DFT results

Within rVV10, the neutral point defect V_Sb (site 1 of 2) in ScBiSb2Te6 (Cm, #8) (30-atom cell) (remark: doubtful: the moment doesn't fit the electron count, so bands are partly filled on this k-mesh) is found to have a net spin moment of the cell of 0.573 μB and a largest spin moment on one atom of 0.107 μB.
The point defect Te_Br in Ba2F2BrI (P4mm, #99) (1 in 4) was studied in N12, where its net spin moment of the cell equals 1 μB.
Within PBEsol+U, the point defect Cr_Mn in LiMnO4 (lithium permanganate) (Cmcm, #63) (16.7% Cr) is found to have a net spin moment of the cell of 1 μB and a largest spin moment on one atom of 0.453 μB.
Be substituting for Si (site 1 of 2) in FeSi2 (Cmce) (6.25% Be) was studied in TASK, where its net spin moment of the cell equals 2.001 μB and its largest spin moment on one atom equals 1.577 μB.
Within DFT (LDA), the point defect Na_Pb in orthorhombic lead(II) oxide (1 in 16) (remark: doubtful: the moment doesn't fit the electron count, so bands are partly filled on this k-mesh) is found to have a net spin moment of the cell of 0.542 μB and a largest spin moment on one atom of 0.056 μB.
The neutral point defect I_Ge in CsGeBrI2 (P1, #1) (30-atom cell) was studied in DFT (LDA) (remark: doubtful), where its net spin moment of the cell equals 0.077 μB and its largest spin moment on one atom equals 0.020 μB.
The point defect O_N in Ca2BeN2 (I4/mmm, #139) (1 in 10) was studied in optB88-vdW+SOC (remark: doubtful), where its net spin moment of the cell equals 0.345 μB and its largest spin moment on one atom equals 0.007 μB.
Sb substituting for Mg in Mg2PN3 (Cmc21) (6.25% Sb) was studied in WC, where its net spin moment of the cell equals 1 μB and its largest spin moment on one atom equals 0.436 μB.
Within TASK, a neutral Cu interstitial in NiMoF6 (R-3) (32-atom cell) is found to have a net spin moment of the cell of 1 μB and a largest spin moment on one atom of 2.208 μB.
The neutral point defect Li_i in V5O12 (P1, #1) (34-atom cell) was studied in WC, where its net spin moment of the cell equals 3 μB and its largest spin moment on one atom equals 0.819 μB.
The point defect Be_B (site 1 of 4) in B3Si (Imma, #74) (1 in 48) was studied in mBEEF, where its net spin moment of the cell equals 0.998 μB and its largest spin moment on one atom equals 0.099 μB.
The point defect P_O (next to 2 Ba and 2 La) in BaLa2O4 (Cmcm, #63) (6.25% P) was studied in optPBE-vdW, where its net spin moment of the cell equals 1.003 μB and its largest spin moment on one atom equals 0.306 μB.
Within DFT (LDA), the neutral point defect V_Ga (site 3 of 4) in Ga4Al2N5P (Cm, #8) (36-atom cell) (remark: doubtful) is found to have a net spin moment of the cell of 1.005 μB.
The point defect Ir_Pt in PtAgO2 (C2/m, #12) (1 in 6) was studied in N12 (remark: doubtful: the moment doesn't fit the electron count, so bands are partly filled on this k-mesh), where its net spin moment of the cell equals 0.694 μB and its largest spin moment on one atom equals 0.296 μB.
The point defect In_Zn in cubic zinc peroxide (1 in 16) was studied in mTASK, where its net spin moment of the cell equals 1 μB and its largest spin moment on one atom equals 0.472 μB.
The neutral point defect V_F in PbB2O3F2 (P31m, #157) (24-atom cell) was studied in r2SCAN+rVV10, where its net spin moment of the cell equals 0.999 μB and its largest spin moment on one atom equals 0.085 μB.
The neutral point defect Zn_i in Cd2Zn4S3Se3 (P3m1, #156) (48-atom cell) was studied in HLE17 (remark: doubtful), where its net spin moment of the cell equals 0.229 μB and its largest spin moment on one atom equals 0.070 μB.
A neutral Bi vacancy (site 2 of 2) in FeCuBi2O6 (R3) (40-atom cell) was studied in r2SCAN+rVV10 (remark: not the ground state), where its net spin moment of the cell equals 15 μB and its largest spin moment on one atom equals 2.532 μB.
The neutral point defect V_O (5-fold site) in Ba2CuWO6 (I4/mmm, #139) (30-atom cell) was studied in optPBE-vdW (remark: doubtful: the moment doesn't fit the electron count, so bands are partly filled on this k-mesh), where its net spin moment of the cell equals 0.681 μB and its largest spin moment on one atom equals 0.351 μB.
The neutral point defect Ru_Co (next to 9 Co and 3 Ni) in RuCo2Ni (P3m1, #156) (36-atom cell) was studied in r2SCAN+rVV10 (remark: doubtful), where its net spin moment of the cell equals 38.48 μB.
Within DFT (r2SCAN), the point defect Mo_Ti in antiferrodistortive strontium titanate (1 in 8) is found to have a net spin moment of the cell of 2 μB and a largest spin moment on one atom of 0.936 μB.
Within hybrid DFT (HSE06), the point defect Sb_Te (next to 3 Hg and 1 Zn) in Hg2Zn2S3Te (Pm, #6) (1 in 4) (remark: doubtful: the k-mesh, or the interpolation on it, may be too coarse) is found to have a net spin moment of the cell of 0.000 μB and a largest spin moment on one atom of 0.000 μB.
Pb substituting for In in In2GaAl4P7 (Imm2) (1 in 4) was studied in DFT (LDA) (remark: doubtful), where its net spin moment of the cell equals 0.248 μB and its largest spin moment on one atom equals 0.030 μB.
Within DFT-PBEsol, the point defect B_Pt (site 1 of 3) in PtS (platinum(II) sulfide) (P4_2/m, #84) (1 in 16) (remark: doubtful: the moment doesn't fit the electron count, so bands are partly filled on this k-mesh) is found to have a net spin moment of the cell of 0.851 μB and a largest spin moment on one atom of 0.270 μB.
Ag substituting for Mg in MgTa2O6 (P42/mnm) (1 in 4) was studied in DFT (r2SCAN), where its net spin moment of the cell equals 1 μB and its largest spin moment on one atom equals 0.518 μB.
Within r2SCAN+rVV10, the neutral point defect V_Tl in LiTl2FeF6 (Fm-3m, #225) (40-atom cell) (remark: doubtful: the moment doesn't fit the electron count, so bands are partly filled on this k-mesh) is found to have a net spin moment of the cell of 19.68 μB and a largest spin moment on one atom of 4.156 μB.
The point defect Ga_Zn in Sr3ZnPtO6 (R-3c, #167) (1 in 4) was studied in MS0, where its net spin moment of the cell equals 1 μB and its largest spin moment on one atom equals 0.243 μB.
The neutral point defect V_O (4-fold site) in Sc2SiO5 (scandium oxyorthosilicate) (I4_1/amd, #141) (32-atom cell) was studied in BEEF-vdW (remark: doubtful: the moment doesn't fit the electron count, so bands are partly filled on this k-mesh), where its net spin moment of the cell equals 1.346 μB and its largest spin moment on one atom equals 0.126 μB.
Within r2SCAN+rVV10, the point defect Se_Ge in hexagonal GST-147 (1 in 4) (remark: doubtful) is found to have a net spin moment of the cell of 0.222 μB and a largest spin moment on one atom of 0.091 μB.
Within HISS, the point defect S_O (next to 6 Ba) in Ba3NiO5 (I4/mcm, #140) (1 in 20) is found to have a net spin moment of the cell of 16 μB and a largest spin moment on one atom of 2.146 μB.
Within DFT (r2SCAN), the point defect Cd_Sc (site 1 of 2) in Lu3ScO6 (R-3, #148) (1 in 4) is found to have a net spin moment of the cell of 1 μB and a largest spin moment on one atom of 0.099 μB.
Within DFT (LDA), Ag substituting for In in In2S3 (R-3c) (1 in 16) is found to have a net spin moment of the cell of 1.999 μB and a largest spin moment on one atom of 0.326 μB.